Simulation summary

hexagonal Ni3Sn, Bi_Sn defect, on 1 of 6 sublattice sites | DFT-r2SCAN (remark: doubtful: the average over energy may be far from the value at the Fermi level itself, and can even change the other way) | density of states within about 0.4 eV of the Fermi level: 0.800 states/eV per atom
tetragonal diiron boride (I4/mcm), Cd_Fe defect, on 1 of 16 sublattice sites | DFT-PBEsol | density of states within about 0.4 eV of the Fermi level: 0.843 states/eV per atom | spin polarisation near the Fermi level: -15.12 % | net spin moment of the cell: 25.08 μB | largest spin moment on one atom: 1.920 μB
Pt14BiSi20 (P1), long dopant–dopant distance | r2SCAN+SOC | density of states within about 0.4 eV of the Fermi level: 0.251 states/eV per atom
Mo3FeAl2C2 (Cm) | DFT-PBEsol | density of states within about 0.4 eV of the Fermi level: 0.597 states/eV per atom
TiNiAg (I4mm), Zn_Ni defect, on 1 of 9 sublattice sites | DFT-r2SCAN | density of states within about 0.4 eV of the Fermi level: 0.494 states/eV per atom
Ca2MnPd3As4 (P-4m2) | DFT-r2SCAN | density of states within about 0.4 eV of the Fermi level: 0.353 states/eV per atom | spin polarisation near the Fermi level: 1.76 % | largest spin moment on one atom: 4.038 μB
NbPt8 (I4/mmm), Va_Pt^× defect (next to 1 Nb and 11 Pt), cell size N_atoms = 27 | DFT-HSE06 | density of states within about 0.4 eV of the Fermi level: 0.605 states/eV per atom
Sn8Si7C (P1), Sn_Si^× defect (site 7 of 7), cell size N_atoms = 32 | DFT-r2SCAN | density of states within about 0.4 eV of the Fermi level: 0.131 states/eV per atom
Sc2TiZnN (P4/mmm), Ti_Zn^× defect, cell size N_atoms = 30 | r2SCAN+rVV10 | density of states within about 0.4 eV of the Fermi level: 0.654 states/eV per atom
Ta3WS6Te2 (P1) | rVV10 | density of states within about 0.4 eV of the Fermi level: 0.532 states/eV per atom
SrPd4Si2 (P42/mnm), Pd_i^× defect, cell size N_atoms = 28 | rVV10 | density of states within about 0.4 eV of the Fermi level: 0.395 states/eV per atom
SrAu6Ga4 (P-6m2), Cd_Ga defect (9-fold site), on 1 of 12 sublattice sites | HSE12 | density of states within about 0.4 eV of the Fermi level: 0.277 states/eV per atom
Pd3Ni (C2/m) | DFT-r2SCAN | density of states within about 0.4 eV of the Fermi level: 1.037 states/eV per atom | spin polarisation near the Fermi level: -47.65 % | largest spin moment on one atom: 1.160 μB
W2TiVO8 (Imm2) | optB88-vdW | density of states within about 0.4 eV of the Fermi level: 0.505 states/eV per atom
CoNi6Sb (P4/mmm), Va_Ni^× defect (next to 8 Ni and 4 Sb), cell size N_atoms = 32 | DFT-PBEsol | density of states within about 0.4 eV of the Fermi level: 1.184 states/eV per atom | spin polarisation near the Fermi level: -54.58 % | net spin moment of the cell: 16.24 μB | largest spin moment on one atom: 1.842 μB
Sn3Si4C3 (P1) | PBEsol+D3(BJ) | density of states within about 0.4 eV of the Fermi level: 0.205 states/eV per atom
Co2Pd7Ni5 (P3m1), Mn_Ni defect (site 4 of 5), x_Mn = 20% | DFT-r2SCAN | density of states within about 0.4 eV of the Fermi level: 0.981 states/eV per atom | spin polarisation near the Fermi level: -62.55 % | net spin moment of the cell: 13.39 μB | largest spin moment on one atom: 3.893 μB
Au4InBiSb2 (I4/mmm) | r2SCAN+SOC | density of states within about 0.4 eV of the Fermi level: 0.459 states/eV per atom
Nb2RhAl3 (P63/mmc), neutral Al vacancy, 36-atom cell | r2SCAN+D3(BJ)-ATM | density of states within about 0.4 eV of the Fermi level: 0.623 states/eV per atom
LaCuGa (P31m), Va_Cu^× defect (next to 3 Ga and 6 La), cell size N_atoms = 27 | DFT-HSE06 | density of states within about 0.4 eV of the Fermi level: 0.492 states/eV per atom
Y2MnSi2 (C2/m), Si_Mn^× defect, cell size N_atoms = 30 | DFT-HSE06 | density of states within about 0.4 eV of the Fermi level: 0.328 states/eV per atom | spin polarisation near the Fermi level: 3.56 % | net spin moment of the cell: 4.29 μB | largest spin moment on one atom: 3.756 μB
MgMnPd6 (I4mm), Va_Mg^× defect, cell size N_atoms = 32 | DFT-HSE06 (remark: doubtful: the cells may be in different spin or electronic states, so their differences needn't come from the stated change) | density of states within about 0.4 eV of the Fermi level: 0.390 states/eV per atom | spin polarisation near the Fermi level: -38.55 % | net spin moment of the cell: 23.92 μB
cubic BaNbO3, Mo_Nb defect, on 1 of 8 sublattice sites | DFT-r2SCAN | density of states within about 0.4 eV of the Fermi level: 0.223 states/eV per atom
Nb3Ru (Fm-3m), Hf_Nb defect (next to 8 Nb), on 1 of 24 sublattice sites | DFT-r2SCAN (remark: doubtful: the k-mesh, or the interpolation on it, may be too coarse) | density of states within about 0.4 eV of the Fermi level: 0.616 states/eV per atom